Calculations on Si migration by the interstitial mechanism in ZrB2 (space group P6/mmm) with RPBE on r2SCAN geometries (remark: not checked against measurements; a lower path may be missing) yield a migration barrier within the (001) plane of 4.19 eV.
Calculations on zinc diffusing interstitially in tungsten (W) (space group Pm-3n) with PBEsol on r2SCAN geometries (remark: not checked against measurements; activation energies built on it missed their lab check) yield an E<sub>m</sub> (3D) of 0.35 eV.
Calculations on germanium diffusing interstitially in AlTa<sub>2</sub>C (space group P6<sub>3</sub>/mmc) with RPBE on r2SCAN geometries (remark: not checked against measurements) yield a migration barrier within the (001) plane of 0.17 eV, an upper bound on the 3D migration barrier of 6.98 eV and a formation energy of the highest transition state for Ge migration, referenced to bulk Ge of 2.65 eV.
Calculations on a nickel interstitial (Ni<sub>i</sub>) in nickel monosilicide (NiSi) (space group Pnma) with DFT (PBEsol) (remark: the same calculation in r2SCAN missed its lab check on diffusion in compounds; the path runs obliquely to this direction) yield an E<sub>m</sub> (∥ a) of 2.05 eV and a diffusion activation energy Q along the a axis, defect formation plus migration, stoichiometric composition at 300 °C of 3.37 eV.
With PBEsol on r2SCAN geometries, we obtain for Cd migration by the vacancy mechanism in Mo (space group Im-3m) (on Mo's site, paired with a vacancy of Mo) (remark: not checked against measurements) an E<sub>m</sub> (3D) of 1.37 eV, an E<sub>saddle</sub>,max (solute hops) − E<sub>min</sub> (solute–vacancy pair) of 0.46 eV and a solute–vacancy binding energy (positive = attractive) of 0.48 eV.
With DFT (PBEsol), we obtain for diffusion of the Si self-interstitial along the coincidence interface of B20 CoSi(001) with N-terminated TiN(111) (matched at 6:15 surface cells, rotated by 0°, TiN strained by 1.5% and -2.4%) (remark: the same calculation in r2SCAN missed its lab check; an idealized interface; the defect's lowest form includes an antisite, and might come apart; a path might leave an antisite behind; not relaxed in its magnetic state; the interface was relaxed in a higher electronic state) an energy barrier to migration along [010] of 2.02 eV, a lowest-direction migration energy relative to bulk of 0.43 eV and a migration barrier in the easiest direction minus the bulk's, plus the segregation energy of -5.23 eV.
With optB86b-vdW on r2SCAN geometries, we obtain for vacancy-assisted beryllium migration in ditungsten carbide (W<sub>2</sub>C) (space group P-31m) (on W's site, paired with a vacancy of W) (remark: not checked against measurements; activation energies built on it missed their lab check) a migration barrier within the (001) plane of 2.40 eV, an upper bound on the 3D migration barrier of 2.62 eV and an E<sub>saddle</sub>,max (solute hops) − E<sub>min</sub> (solute–vacancy pair) of 2.25 eV.
With optB86b-vdW on r2SCAN geometries, we obtain for vacancy-assisted germanium migration in diniobium nitride (Nb<sub>2</sub>N) (space group P-31m) (on Nb's site, paired with a vacancy of Nb) (remark: not checked against measurements; activation energies built on it missed their lab check) a migration barrier within the (001) plane of 3.22 eV, an upper bound on the 3D migration barrier of 3.22 eV and an E<sub>saddle</sub>,max (solute hops) − E<sub>min</sub> (solute–vacancy pair) of 0.76 eV.
With DFT (r2SCAN), we obtain for Au migration by the vacancy mechanism in Ni2Al3 (space group P-3m1) (on Ni's site, paired with a vacancy of Ni) (remark: not checked against measurements; the whole cell distorts, so it may depend on the cell's size; an upper bound; activation energies built on it missed their lab check) an activation energy for migration in the [001] direction of 2.93 eV, an upper bound on the 3D migration barrier of 3.00 eV and an E<sub>saddle</sub>,max (solute hops) − E<sub>min</sub> (solute–vacancy pair) of 2.55 eV.
With PBEsol on r2SCAN geometries, we obtain for V migration by the vacancy mechanism in WC (space group P-6m2) (on W's site, paired with a vacancy of W) (remark: not checked against measurements; activation energies built on it missed their lab check) a migration barrier within the (001) plane of 3.80 eV, an upper bound on the 3D migration barrier of 4.24 eV and an E<sub>saddle</sub>,max (solute hops) − E<sub>min</sub> (solute–vacancy pair) of 2.89 eV.
Calculations on vacancy-assisted manganese migration in zirconium carbide (ZrC) (space group Fm-3m) (on C's site, paired with a vacancy of C) with DFT (r2SCAN) (remark: not checked against measurements; a lower path may be missing; activation energies built on it missed their lab check) yield an E<sub>m</sub> (3D) of 2.42 eV and an E<sub>saddle</sub>,max (solute hops) − E<sub>min</sub> (solute–vacancy pair) of 2.42 eV.
With optB86b-vdW on r2SCAN geometries, we obtain for vacancy-assisted gold migration in rhodium silicide (RhSi) (space group Pnma) (on Rh's site, paired with a vacancy of Rh, axes b < a < c) (remark: not checked against measurements; an upper bound; activation energies built on it missed their lab check) an activation energy for migration in the [010] direction of 2.94 eV, an upper bound on E<sub>m</sub> for in-plane migration in (001) of 3.07 eV and an E<sub>saddle</sub>,max (solute hops) − E<sub>min</sub> (solute–vacancy pair) of 2.48 eV.
Calculations on vacancy-assisted antimony migration in rhodium (Rh) (space group Fm-3m) (on Rh's site, paired with a vacancy of Rh) with DFT (r2SCAN) (remark: not checked against measurements) yield an E<sub>m</sub> (3D) of 1.97 eV, an E<sub>saddle</sub>,max (solute hops) − E<sub>min</sub> (solute–vacancy pair) of 0.91 eV and a solute–vacancy binding energy (positive = attractive) of 0.43 eV.
With optB86b-vdW on r2SCAN geometries, we obtain for vacancy-assisted hafnium migration in Al<sub>3</sub>Ru<sub>2</sub> (space group I4/mmm) (starting from Hf on Ru's site and a vacancy of Ru, whose lowest pair has Hf moved to Al's site) (remark: not checked against measurements; an upper bound; activation energies built on it missed their lab check) a migration barrier within the (001) plane of 3.02 eV, an upper bound on the 3D migration barrier of 6.55 eV and an E<sub>saddle</sub>,max (solute hops) − E<sub>min</sub> (solute–vacancy pair) of 1.70 eV.
With optB86b-vdW on r2SCAN geometries, we obtain for Mg migration by the vacancy mechanism in Re (space group P63/mmc) (on Re's site, paired with a vacancy of Re) (remark: not checked against measurements) a migration barrier within the (001) plane of 1.70 eV, an upper bound on the 3D migration barrier of 1.85 eV, an E<sub>saddle</sub>,max (solute hops) − E<sub>min</sub> (solute–vacancy pair) of 0.80 eV and a solute–vacancy binding energy (positive = attractive) of 0.23 eV.
Calculations on molybdenum diffusing interstitially in Ta<sub>4</sub>N<sub>3</sub> (space group I4/mmm) (vacancy-ordered rock-salt structure) with RPBE on r2SCAN geometries (remark: not checked against measurements; a lower path may be missing) yield an E<sub>m</sub> (3D) of 2.37 eV and a formation energy of the highest transition state for Mo migration, referenced to bulk Mo of 10.26 eV.